## Cs2N2Cl (C2/m)
r²SCAN, with a whole hole results
full-core-hole (FCH) N 1s photoabsorption cross section at the lowest-energy peak: 2.492 Mb

## ClNPr<sub>2</sub> (P6<sub>3</sub>/mmc)
r²SCAN, with a whole hole results
full-core-hole (FCH) N 1s photoabsorption cross section at the lowest-energy peak: 1.837 Mb
position of the first N K-edge XANES peak (full core hole): 397.67 eV
N K-edge E<sub>0</sub> (first inflection, FCH): 397.2 eV
N K-edge XANES main peak position with a full core hole: 397.7 eV

## Br<sub>2</sub>FLa<sub>2</sub>N (Ibam)
r²SCAN, with a whole hole results
full-core-hole (FCH) N 1s photoabsorption cross section at the lowest-energy peak: 2.395 Mb
position of the first N K-edge XANES peak (full core hole): 400.3 eV
N K-edge E<sub>0</sub> (first inflection, FCH): 397.1 eV
N K-edge XANES main peak position with a full core hole: 400.3 eV